- WGeSi in I4mm: PBEsol (remark: without LO-TO splitting) top optical phonon 370 cm-1
- LiCl in P6₃/mmc, #194: r2SCAN lattice constant a 4.162 Å, lattice constant c 5.235 Å, density 1.793 g/cm³, mean distance to the nearest neighbour 2.403 Å, mean distance from Li to its 5 nearest neighbours 2.489 Å; vs experiment: LiCl (Fm-3m): density 2.07 g/cm³ (theoretical density)
- Al2CS in P-4m2: PBEsol on HSE06 bands + SOC electron mobility at 300 K (mean over directions) 826.2 cm²/(V s), electron mobility at 300 K (in the basal plane) 823.3 cm²/(V s), electron mobility at 300 K (along c) 831.9 cm²/(V s), hole mobility at 300 K (mean over directions) 171.5 cm²/(V s), hole mobility at 300 K (in the basal plane) 113.5 cm²/(V s), hole mobility at 300 K (along c) 287.5 cm²/(V s)
- HfMo2O8 in P-3m1: rVV10 (remark: doubtful: it relaxed to a cell whose proportions differ from the given one's by over 8%) mean electron mass 0.93 m_e
- Hf₂W₃Mn in R3̄m, #166: HSE06 bulk modulus 233 GPa
- RuPt₂ in P3̄m1, #164: r2SCAN-L volume 15 Å³/atom
- Zr₂Al in I4/mcm, #140: r2SCAN volume 21 Å³/atom
- CoRuPd₄Al₆ in I4/mmm, #139: PBEsol density of states within about 0.4 eV of the Fermi level 0.330 states/eV per atom, shear modulus (Hill average) 75.18 GPa, Young's modulus (Hill average) 198.1 GPa, highest zone-centre vibration of the computed cell 366.1 cm⁻¹, Poisson's ratio (Hill average) 0.317, longitudinal speed of sound in a polycrystal 6.047 km/s